Computed values

orthorhombic CdZn4Te5 in Imm2
functional: DFT (PBEsol)
m_e*: 0.08 m_0

orthorhombic CdZnSnO4 in Imma
functional: DFT (PBEsol)
m_e*: 0.18 m_0

monoclinic NaLi2N9 in C2/m
functional: DFT (PBEsol)
m_e*: 1.39 m_0

orthorhombic SrCaMgAsBi in Cmc21
functional: vdW-DF3-opt2
m_e*: 0.11 m_0

CuAlI4 in I-4
functional: DFT-LDA
remark: doubtful
m_e*: 0.67 m_0

hexagonal AuRhO2 in P63/mmc
functional: HSE06 hybrid DFT
m_e*: 0.57 m_0

rhombohedral GaAl5N5As in R3
functional: r2SCAN meta-GGA
m_e*: 0.25 m_0

monoclinic Sb2OSSe in C2/m
functional: HSE06+D3(BJ)
m_e*: 0.22 m_0